Computed values

HSE06 (partly with r2SCAN force constants) + T-matrix run on zinc-blende Ge0.5Si0.5 [F-43m], Zn interstitial defect, ordered model, neutral (remark: not checked against measurements; from a small supercell, whose images affect the defect strongly; the real, disordered material conducts heat much less well) finished: resonance frequency for phonon scattering = 2.2 THz